Computed values

Ta on the Zr site in ordered BaZr0.5Ti0.5O3 [Fm-3m] (1 out of 4) was studied in r2SCAN meta-GGA (remark: doubtful), where its ΔE_sub equals 1.80 eV.

The (010) surface of monoclinic KO3Cl [P21/m] (11.2 Å thick) was studied in DFT (PBEsol), where its γ_surf equals 0.18 J m-2.

ordered PbHf0.25Zr0.25Ti0.5O3 [I4mm] was studied in DFT (PBE), where its computed bandgap energy equals 1.73 eV.

Within DFT (PBEsol), the (100) surface of LuNi2B2C [I4/mmm] (8.7 Å film) is found to have a DOS within ~0.2 eV of E_F of 0.571 states/eV per atom.

Within revPBE, the (10-10) surface of AuAg [R-3m] (4.2 Å thick) is found to have a DOS within ~0.2 eV of E_F of 0.308 states/eV per atom.

Within MACE-MPA-0+D3(BJ) (machine-learned potential), ordered CdIn0.5Ga1.5O4 [R-3m] is found to have a bulk elastic modulus of 147 GPa.

Within PET-OMat-S (machine-learned potential), the (001) surface of orthorhombic nickel monosilicide [Pnma] (5.5 Å thick) is found to have a γ_surf of 1.78 J m-2.

Pa2SO3 [Pn-3m] was studied in DFT-LDA, where its DOS within ~0.4 eV of E_F equals 1.223 states/eV per atom.

ordered SnS1.5Se0.5 [P1] was studied in r2SCAN meta-GGA, where its volume per atom equals 29.9 Å3/atom.

aluminum arsenate [P3121] was studied in HSE06@PBE, where its computed bandgap energy equals 5.82 eV.

The (010) surface of ordered Mg0.5Zn0.5O [Cm] (8.2 Å thick) was studied in DFT (PBE), where its ionization potential equals 5.65 eV.

Within HSEsol, a (100) film of PaSb2 (about 9 Å thick, with As for the outermost Sb) is found to have a computed lowest direct band-gap energy E_dir of 0.560 eV.

The (11-20) surface of rubidium hexafluoroarsenate [R-3] (7.6 Å thick) was studied in PBEsol+D3(BJ), where its ionization potential equals 9.43 eV.

Lu2Sc3N5 [Immm] was studied in DFT (PBE) (remark: without LO-TO splitting), where its highest optical phonon frequency at Γ equals 629 cm-1.

A neutral Si-on-Ge antisite in Ge3Si3N8 [P-6] (28-atom cell) was studied in DFT (PBEsol), where its average outward displacement of the defect's nearest neighbors equals -0.079 Å and its displacement d_max of the most displaced host atom equals 0.086 Å.

Within DFT (PBE), a neutral interstitial H atom in calcium diazenide [I4/mmm] (supercell size: 24 atoms) is found to have a DOS within ~0.4 eV of E_F of 0.459 states/eV per atom.

K5NaSb2O8 [P2] was studied in DFT (PBEsol), where its computed largest spacing between adjacent energy levels near the Fermi level equals 1.873 eV and its computed occupied-unoccupied gap equals 1.873 eV.

Within r2SCAN meta-GGA, Ta substituting for W in WMoO6 [P4mm] (1 in 4) (remark: doubtful: it includes the strain energy of another functional's geometry) is found to have a ΔE_sub of -0.51 eV.

Si2CN4 [Aea2] was studied in PET-OMat-S (machine-learned potential), where its volume per atom equals 13.5 Å3/atom.

Cd3Ag2Hg10Te15 [C2] (middle pair) was studied in DFT (PBEsol) (remark: doubtful), where its pair association energy (negative favors association) equals 0.086 eV.

Within r2SCAN meta-GGA, a neutral Sn-site vacancy (site 2 of 6) in ordered Sn0.6Ge0.4 [Cm] (30-site supercell, μ_Ge at the Ge-rich limit) (remark: doubtful: it includes the strain energy of another functional's geometry) is found to have an E_form of 1.38 eV.

Within DFT (PBE), WMoN [I41md] is found to have a volume per atom of 12.2 Å3/atom.

Within DFT-LDA, the (001) surface of monoclinic GaAlO3 [C2/m] (22.0 Å film) is found to have an average nearest-neighbor distance of 1.830 Å, a distance between the top and bottom atomic planes of the slab of 20.67 Å and a minimum interatomic distance of 1.800 Å.

Within revPBE+D3(BJ), the (101) surface of bismuth oxyselenide [I4/mmm] (3.7 Å thick) is found to have a computed bandgap energy of 1.64 eV.

PtNi3Ge2Si2 [Amm2] was studied in DFT (PBE), where its lattice constant a equals 3.401 Å, its unit-cell edge length b equals 6.434 Å and its length of lattice vector c equals 9.774 Å.

The (010) surface of CaHfSi2 [Amm2] (10.0 Å thick) was studied in DFT-LDA, where its γ_surf equals 1.76 J m-2.

Within rev-vdW-DF2, Zr3Ti2Si3 [P63/mcm] is found to have a DOS within ~0.4 eV of E_F of 0.594 states/eV per atom.

Within DFT (PBEsol), ordered PdTe0.75Se0.25S [P1] is found to have a mass density of 6.710 g/cc, an average nearest-neighbor distance of 2.366 Å, a lattice constant a of 5.844 Å, a unit-cell edge length b of 5.939 Å, a length of lattice vector c of 7.242 Å and an average distance d_avg from Se to the 3 nearest atoms of 2.425 Å.

Within r2SCAN meta-GGA, the (111) surface of ordered Mg0.75Cd0.25 [Pm-3m] (7.5 Å thick) is found to have an electron work function of 3.96 eV.

The (100) surface of Ag2In5 [C2/m] (5.0 Å film) was studied in r2SCAN meta-GGA (remark: doubtful), where its DOS within ~0.2 eV of E_F equals 0.537 states/eV per atom.

Within PBE0@PBE, the (010) surface of InGaAlAs3 [Imm2] (6.2 Å thick) is found to have an ionization potential of 5.76 eV.

The (11-20) surface of LiCuS [P63/mmc] (9.7 Å thick) was studied in r2SCAN meta-GGA, where its EA equals 3.11 eV.